Simulation summary

With r²SCAN, we obtain for zinc-blende ZnS a high-frequency dielectric constant ε_∞ (r2SCAN) of 5.43. When it is measured, the electronic permittivity is 5.14 (zincblende).
Calculations on Bi2Si3O9 (space group P6_3/m) with r²SCAN yield a high-frequency dielectric constant ε_∞ (r2SCAN) of 3.39.
With r²SCAN, we obtain for double perovskite NaLaMgWO6 (space group C2/m) a high-frequency dielectric constant ε_∞ (r2SCAN) of 4.10.
With r²SCAN, we obtain for Ba2PbO4 (space group Pbam) a high-frequency dielectric constant ε_∞ (r2SCAN) of 4.53.
Calculations on Cu2InGaS4 (space group I-4) with r²SCAN yield a high-frequency dielectric constant ε_∞ (r2SCAN) of 7.66.
Calculations on ZnGeSbAs (space group Cc) with r²SCAN yield a high-frequency dielectric constant ε_∞ (r2SCAN) of 16.25.
With r²SCAN, we obtain for Lu2TiO5 (space group Cmcm) a high-frequency dielectric constant ε_∞ (r2SCAN) of 4.18.
Calculations on Mg2HgS3 (space group Cmc2_1) with r²SCAN yield a high-frequency dielectric constant ε_∞ (r2SCAN) of 4.78.